Calculated properties

[LDA] BAlSbAs (Pm, monoclinic), superlattice period 1 + 1: average volume per atom = 20.1 Å³/atom